Computed values

- reaction C2H2* → 2 CH* on Si-terminated ZrSi2(021) (axes c < a < b): rev-vdW-DF2 carbon–carbon distance in the transition structure (bond being broken) 2.15 Å, magnitude of the TS imaginary frequency with the slab atoms held fixed 320 cm^-1, net QTAIM charge on the adsorbate in the transition state -2.54 e, ΔZPE‡ (forward) -0.11 eV
- reaction C2H2* → 2 CH* on Al/Cu-terminated η2-CuAl(001) (axes b < c < a): rev-vdW-DF2 carbon–carbon distance in the transition structure (bond being broken) 2.07 Å, magnitude of the TS imaginary frequency with the slab atoms held fixed 287 cm^-1, net QTAIM charge on the adsorbate in the transition state -2.33 e, ΔZPE‡ (forward) -0.09 eV
- reaction CCC* → C2* + C* on Al-terminated D023-ZrAl3(110): rev-vdW-DF2 (remark: the surface itself rearranges) carbon–carbon distance in the transition structure (bond being broken) 2.01 Å, magnitude of the TS imaginary frequency with the slab atoms held fixed 388 cm^-1, net QTAIM charge on the adsorbate in the transition state -4.20 e, ΔZPE‡ (forward) -0.09 eV
- reaction cyclo[CCHCHCHCH]* → CHCHCHCHC* on Al/Cu-terminated θ-CuAl2(101): rev-vdW-DF2 carbon–carbon distance in the transition structure (bond being broken) 2.17 Å, magnitude of the TS imaginary frequency with the slab atoms held fixed 296 cm^-1, net QTAIM charge on the adsorbate in the transition state -1.73 e, ΔZPE‡ (forward) -0.09 eV
- C2H4(ads) → 2 CH2(ads) on NiAl(100) with Al termination: rev-vdW-DF2 carbon–carbon distance in the transition structure (bond being broken) 2.31 Å, magnitude of the TS imaginary frequency with the slab atoms held fixed 404 cm^-1, net QTAIM charge on the adsorbate in the transition state -1.97 e, ΔZPE‡ (forward) -0.11 eV
- the reaction CCHCHCHC* → CHCHC* + CHC* on Ir(100): rev-vdW-DF2 carbon–carbon distance in the transition structure (bond being broken) 2.04 Å, magnitude of the TS imaginary frequency with the slab atoms held fixed 508 cm^-1, net QTAIM charge on the adsorbate in the transition state -0.76 e, ΔZPE‡ (forward) -0.10 eV
- decomposition of adsorbed CC(O)O to adsorbed CO2 and adsorbed atomic carbon on the Rh(100) surface: rev-vdW-DF2 carbon–carbon distance in the transition structure (bond being broken) 1.96 Å, magnitude of the TS imaginary frequency with the slab atoms held fixed 482 cm^-1, net QTAIM charge on the adsorbate in the transition state -0.76 e, ΔZPE‡ (forward) -0.05 eV
- step with initial state cyclo[CCHCH(O)CHCH]* and final state CHCCHCHCHO* on Pt (111): rev-vdW-DF2 carbon–carbon distance in the transition structure (bond being broken) 2.31 Å, magnitude of the TS imaginary frequency with the slab atoms held fixed 321 cm^-1, net QTAIM charge on the adsorbate in the transition state -0.19 e, ΔZPE‡ (forward) -0.10 eV